We ran r²SCAN on C_As at the As core of the 30° Shockley partial dislocation in cubic aluminium arsenide [F-43m] (Burgers vector 1/6⟨112⟩, line along ⟨110⟩, glide plane (111), core structure: glide set, with its core atoms paired along the line, one defect per 16.1 Å of line) and found that its shortest interatomic distance to C at the core in charge state -1 is 1.98 angstrom, its net atomic charge of C at the dislocation core from Löwdin population analysis, charge state -1 is -1.08 e, its separation between the most favourable binding site and the centre of the dislocation core in charge state -1 is 4.3 angstrom and its excess Voronoi cell volume in the defect-free core at its preferred segregation site (charge state -1) is -5.0 %.